Calculations on orthorhombic Ge3As4 (Pnma, #62) (temperature: 300) with Boltzmann equation in r2SCAN yield a mean lattice thermal conductivity at 300 K by the Boltzmann equation in r2SCAN of 11.16 W/(m K), a lattice thermal conductivity in r2SCAN at 300 K in the worst direction of 1.98 W/(m K), a ratio of the lattice thermal conductivity in r2SCAN at 300 K in the best direction to that in the worst of 13.2, a mean width of the phonons, as a share of their frequency, in r2SCAN at 300 K of 0.4 % and a share of the lattice thermal conductivity that is tunnelling between modes at 300 K by the Boltzmann equation in r2SCAN of 0.48 %. With Boltzmann equation in r2SCAN, we obtain for monoclinic tungstic oxide (C2, #5) (temperature: 300) a mean lattice thermal conductivity at 300 K by the Boltzmann equation in r2SCAN of 3.23 W/(m K), a lattice thermal conductivity in its worst direction at 300 K by the Boltzmann equation in r2SCAN of 1.47 W/(m K), a ratio of the best direction's lattice thermal conductivity to the worst's at 300 K by the Boltzmann equation in r2SCAN of 4.50, a mean width of the phonons, as a share of their frequency, at 300 K by the Boltzmann equation in r2SCAN of 2.57 % and a share of the lattice thermal conductivity that is tunnelling between modes at 300 K by the Boltzmann equation in r2SCAN of 25.08 %.